[DFT-PBE] Cl6 Gd1 Na3 (space group R-3): D_calc = 2.60 g/cm³, E_hull (compound itself excluded from the hull) = -3 meV/atom, atomization energy per atom = 3.59 eV per atom
[DFT-r2SCAN] O4 Tl3 V1 (space group I-42m): D_calc = 7.73 g/cm³, E_hull (compound itself excluded from the hull) = 71 meV/atom, atomization energy per atom = 4.39 eV per atom
[DFT-r2SCAN] B6 Fe2 La5 (space group R-3m): D_calc = 6.38 g/cm³, E_hull (compound itself excluded from the hull) = 21 meV/atom, atomization energy per atom = 5.43 eV per atom, DOS at E_F = 0.44 per eV per atom
[DFT-PBEsol] Li3 Mo6 N8 (space group R-3m): D_calc = 6.81 g/cm³, DOS at E_F = 0.25 per eV per atom
[DFT-r2SCAN] SrZrF6 (space group Cmme): D_calc = 4.41 g/cm³, E_hull (compound itself excluded from the hull) = -9 meV/atom, atomization energy per atom = 5.76 eV per atom
[DFT-PBE] cubic GaV4Se8: D_calc = 5.60 g/cm³, E_hull (compound itself excluded from the hull) = -32 meV/atom, atomization energy per atom = 4.21 eV per atom, DOS at E_F = 0.13 per eV per atom
[r²SCAN+U] As1 Ni3 O6 (space group P2/m): D_calc = 5.45 g/cm³
[DFT-r2SCAN] Au8 Na2 Zn9 (space group R-3m): D_calc = 11.34 g/cm³, E_hull (compound itself excluded from the hull) = 27 meV/atom, atomization energy per atom = 2.48 eV per atom, DOS at E_F = 0.26 per eV per atom
[DFT-r2SCAN] O6 Pb1 Rb2 Te2 (space group R-3m): D_calc = 5.31 g/cm³, E_hull (compound itself excluded from the hull) = 24 meV/atom, atomization energy per atom = 3.76 eV per atom
[DFT-r2SCAN] Al2 In1 Na1 Se4 (space group I422): D_calc = 4.26 g/cm³, E_hull (compound itself excluded from the hull) = 51 meV/atom, atomization energy per atom = 3.58 eV per atom
[DFT-r2SCAN] B1 Cl1 O3 Si1 (space group P-1): D_calc = 1.94 g/cm³, E_hull (compound itself excluded from the hull) = 26 meV/atom, atomization energy per atom = 5.88 eV per atom
[r²SCAN+rVV10] B1 F4 Rb1 (space group I-42m): D_calc = 2.81 g/cm³, E_hull (compound itself excluded from the hull) = 37 meV/atom, atomization energy per atom = 5.03 eV per atom
[DFT-r2SCAN] Mg3 N4 Re1 (space group I-42m): D_calc = 5.03 g/cm³
[r²SCAN+U] Ni3FeO4 (space group Cmmm): D_calc = 6.52 g/cm³, E_hull (compound itself excluded from the hull) = 56 meV/atom
[r²SCAN+rVV10] Br4 Eu3 Mg2 P2 (space group P-3m1): D_calc = 4.62 g/cm³, E_hull (compound itself excluded from the hull) = 42 meV/atom, atomization energy per atom = 3.92 eV per atom
[r²SCAN+rVV10] B7 K2 Mg1 P9 (space group P1): D_calc = 2.56 g/cm³, E_hull (compound itself excluded from the hull) = 52 meV/atom, atomization energy per atom = 4.69 eV per atom
[DFT-r2SCAN] O2 Sr1 (space group P63/mmc): D_calc = 3.99 g/cm³, E_hull (compound itself excluded from the hull) = 85 meV/atom, atomization energy per atom = 4.50 eV per atom; vs observed: O2 Sr1 (tetragonal, I4/mmm): density = 4.78 g/cm³ (298 K)
[DFT-PBE] Pt1 Si1 Y1 (space group Pnma): D_calc = 9.18 g/cm³, E_hull (compound itself excluded from the hull) = 7 meV/atom, atomization energy per atom = 5.97 eV per atom, DOS at E_F = 0.45 per eV per atom
[DFT-r2SCAN] Li1 Ni2 Zr2 (space group P4/mbm): D_calc = 6.12 g/cm³, E_hull (compound itself excluded from the hull) = 119 meV/atom, atomization energy per atom = 4.70 eV per atom, DOS at E_F = 0.81 per eV per atom
[DFT-PBE] B3 Ta3 W1 (space group Cmcm): D_calc = 14.73 g/cm³, E_hull (compound itself excluded from the hull) = 126 meV/atom, atomization energy per atom = 7.96 eV per atom, DOS at E_F = 0.29 per eV per atom
[DFT-r2SCAN] UIrPtSi2 (space group P4/nmm): D_calc = 13.30 g/cm³, E_hull (compound itself excluded from the hull) = -26 meV/atom, atomization energy per atom = 6.52 eV per atom, DOS at E_F = 0.31 per eV per atom
[vdW-DF-cx] Li1 Pt2 Se3 (space group P-3m1): D_calc = 8.69 g/cm³
[r²SCAN+U] Co(SO4)F (space group C2/c): D_calc = 3.44 g/cm³, E_hull (compound itself excluded from the hull) = 32 meV/atom
[DFT-r2SCAN] Li2 O2 Zn1 (space group I-42d): D_calc = 3.60 g/cm³, atomization energy per atom = 3.83 eV per atom